Simulation summary

1. ordered Na1.5Li0.5BiO3 [C2/m]: r²SCAN volume 13.3 Å³ per atom
2. ordered CdTe0.25Se0.25S0.5 [I-42m]: HSE calculated least direct gap 1.59 eV, calculated band gap with spin-orbit coupling 1.43 eV, calculated least direct gap with spin-orbit coupling 1.43 eV
3. SrAg5Ge2 [Immm]: r²SCAN mean Bader charge (Sr) 1.43 e, mean Bader charge (Ag) -0.17 e, mean Bader charge (Ge) -0.30 e
4. Cu4Ge2Sc3Si2 [Immm]: r²SCAN resistivity times mean free path along worst axis 46.9 ×10⁻¹⁶ Ω m²
5. Ti2Co3Pt3 [Pmmm]: r²SCAN shear modulus 119 GPa, Young's modulus 301 GPa, Poisson ratio 0.27, density 13.3 g/cm³, hydrostatic bulk modulus 214 GPa, universal anisotropy index 0.69
6. Hf3PdRh2 [P4/mmm]: r²SCAN mean Bader basin volume (Hf) 13.6 Å³, mean Bader basin volume (Rh) 21.3 Å³, mean Bader basin volume (Pd) 21.6 Å³
7. Y7Te [Cmcm]: r²SCAN shear modulus 28.7 GPa, Young's modulus 71.3 GPa, Poisson ratio 0.24, density 4.90 g/cm³, hydrostatic bulk modulus 45.7 GPa, universal anisotropy index 0.20
8. BaO5Zr2 [C2/m]: r2SCAN shifted to the HSE06 gap refractive index at long wavelengths 1.97, electronic permittivity 3.87, refractive index at 589 nm 2.00, birefringence at long wavelengths 0.013, birefringence at 589 nm 0.014, Abbe number 39
9. NH4Gd(C2O4)2·H2O [P2/c]: r2SCAN+rVV10 electrons per atom (filled shells, Gd 4f) 7.0, band centre from the valence band top (filled shells, Gd 4f) -2.23 eV, electrons per atom (filled shells, C 2p) 1.9, band centre from the valence band top (filled shells, C 2p) -6.26 eV, electrons per atom (filled shells, O 2p) 4.7, band centre from the valence band top (filled shells, O 2p) -3.24 eV
10. Ba2GeS5Sc [Cmc21]: r2SCAN+rVV10 states at the Fermi level 0.042 per eV per atom
11. NiO4Pt [Cmmm]: r2SCAN+U mean Bader basin volume (Ni) 8.0 Å³, mean Bader basin volume (Pt) 11.5 Å³, mean Bader basin volume (O) 10.8 Å³
12. SrMg12 [I4/mmm]: r²SCAN permittivity at 633 nm (ε1) -26, permittivity at 633 nm (ε2) 14